Task: estimate the transition-state theory on r2SCAN+rVV10 result for a single Pt adatom on Cu(100) under 3% of biaxial compression (remark: not checked against measurements).
Answer: hopping rate per path in the easiest direction at 25 °C 0.0012 s⁻¹, hopping rate per path in the easiest direction at 100 °C 1.4 s⁻¹, hopping rate per path in the easiest direction at 250 °C 4600 s⁻¹ and hopping rate per path in the easiest direction at 400 °C 410000 s⁻¹

Q: What does transition-state theory on PBEsol with r2SCAN+rVV10's prefactor give for a single F adatom on Al(100) (remark: the same calculation in r2SCAN+rVV10 missed its lab check on barriers)?
A: The hopping rate per path in the easiest direction at 25 °C is 2.3e+09 s⁻¹, the hopping rate per path in the easiest direction at 100 °C is 1.2e+10 s⁻¹, the hopping rate per path in the easiest direction at 250 °C is 8.2e+10 s⁻¹ and the hopping rate per path in the easiest direction at 400 °C is 2.3e+11 s⁻¹.